## LiSrP (space group P63/mmc), (11-20) surface, 8.7 Å film
r2SCAN results
surface energy: 0.93 J/m²

## Cd2 S1 Se1 (space group Pmm2), Cl_S defect (site 2 of 2), 1 of 6 replaced
HSE06 results
remark: doubtful: it includes the strain energy of another functional's geometry
substitution energy: 0.80 eV

## Br2 Mg1 S2 Sr2 (space group I4/mmm)
HSE06 results
volume: 27.1 Å³ per atom

## HfTeSe4, S substituting for Se (next to 2 Hf and 1 Te) in a sheet, 1 in 24
AM05 results
ionization potential: 5.65 eV

## zinc tungstate (010) (space group P2_1/c), 4.7 Å thick film
GAM results
calculated smallest direct gap: 3.065 eV

## Ag1 Au1 In1, (001)-oriented slab, ≈9 Å thick, Au → Sn substitution at the outermost Au sites
HSEsol results
calculated band gap: 0.00 eV

## Al1 Cu2 Sc4 Zn1 (space group R-3m), neutral V_Zn defect, 32-atom cell, chemical potentials of the pure elements
PET-MAD-S 1.6 (machine-learned potential) results
formation energy: 1.52 eV

## Cu1 In1 Mg1 Pt1 (space group F-43m), Ni_Cu defect, 1 of 8 replaced
PBEsol+DMFT results
largest lasting moment of a d shell in the paramagnet: 0.126 μB
largest instantaneous moment of a d shell: 0.920 μB

## Ga1 Si2 Y2 (space group P4/mbm), neutral Si_Ga defect, 30-atom cell, chemical potentials of the pure elements
mBEEF results
remark: doubtful: it includes the strain energy of another functional's geometry
formation energy: 0.81 eV

## Ge1 Mn2 Si1 Y1, (100)-oriented slab, with a thickness of about 8 Å
LDA results
work function: 4.42 eV

## Ba3 N2 O1 Zn1 (space group P4/mmm)
HSE06 results
calculated band gap: 1.31 eV

## C3 Nb2 Zr2 (space group C2/m)
r2SCAN results
elastic Debye temperature: 618.1 K

## Mo2 S2 Se1 Te1 (space group Pm), freestanding sheet, 2-layer slab
r2SCAN results
mean electron effective mass: 0.57 electron masses

## hexagonal lanthanum oxide (10-11) (space group P-3m1), 11.8 Å thick film
LDA results
remark: doubtful: it includes the strain energy of another functional's geometry
surface energy: 1.45 J/m²

## B2 Fe1 Rh5 Sc2 (space group P4/mbm)
PBEsol results
density of states within about 0.4 eV of the Fermi level: 0.474 states/eV per atom
spin polarisation near the Fermi level: -18.48 %
largest spin moment on one atom: 3.192 μB

## Nb1 S2 Se2 W1 (space group C2/m), freestanding sheet, 2-layer slab
r2SCAN+D3(BJ) results
calculated band gap: 0.00 eV